Computed values

Q: What does TASK give for triclinic C6H2B2Cl2Se4 (P-1)?
A: The theoretical band gap is 3.9 eV.

Q: What does LDA (VWN)+SOC give for rock-salt TaC (Fm-3m)?
A: The theoretical band gap is 0.0 eV.

Task: estimate the DFT-HSE06 result for trigonal Sn2FeBa3O9 (P-3m1).
Answer: theoretical band gap 0.0 eV

Task: estimate the rev-vdW-DF2 result for orthorhombic La2S2Te (Immm).
Answer: theoretical band gap 1.8 eV

Task: estimate the DFT-HSE06 result for tetragonal ordered Ta0.5Nb0.5Rh3 (P4/mmm) (-4.5% biaxial strain in (001), no Poisson relaxation).
Answer: theoretical band gap 0.0 eV

Task: estimate the SCAN result for MgTi2Ga (I-4m2).
Answer: theoretical band gap 0.0 eV

Task: estimate the DFT-HSE06 result for wurtzite-stannite ZnCu2GeSe4 ((100) in-plane biaxial strain of +0.8%).
Answer: theoretical band gap 0.9 eV
Experimentally, unstrained ZnCu2GeSe4 (phase not stated) has a band gap of 1.6 eV (direct).

Task: estimate the DFT-PBEsol result for IrNiSi4 (R-3m) (+1.6% uniaxial strain along [0001], other dimensions held).
Answer: theoretical band gap 0.0 eV

Q: What does SCAN+rVV10 give for Cs2RuI6 (Fm-3m)?
A: The theoretical band gap is 0.0 eV.

Task: estimate the rSCAN result for Pb2HfNbO6 (Fm-3m).
Answer: theoretical band gap 0.0 eV

Task: estimate the HSEsol result for LuOH (F-43m).
Answer: theoretical band gap 4.9 eV

Task: estimate the DFT-HSE06 result for rhombohedral Cr2Ti2HfN5 (R3m) ((0001) in-plane biaxial strain of +1.6%).
Answer: theoretical band gap 0.0 eV